Computed values

Q: What does r²SCAN+rVV10 give for (Al, Mo) co-doped monoclinic HfO2 (P21/c) with 12.5% Al and 6.25% Mo on the cation sites (zero stress, one Hf26Al4Mo2O64 special quasirandom structure (SQS))?
A: The effective coordination number of Al is 4.9, the mean bond length of Al is 1.899 Å, the effective coordination number of Hf is 6.5, the mean bond length of Hf is 2.112 Å, the effective coordination number of Mo is 5.2 and the mean bond length of Mo is 1.905 Å.

Task: estimate the r²SCAN+rVV10 result for the layered hexagonal polymorph of Al0.67Sc0.33N (kept unbuckled) containing 4.17% hafnium in its cation sublattice and 4.17% carbon in its anion sublattice (zero stress, one Al30Sc16Hf2C2N46 special quasirandom structure (SQS)).
Answer: effective coordination number of Al 4.5, mean bond length of Al 1.983 Å, effective coordination number of Sc 4.8, mean bond length of Sc 2.117 Å, effective coordination number of Hf 4.9 and mean bond length of Hf 2.109 Å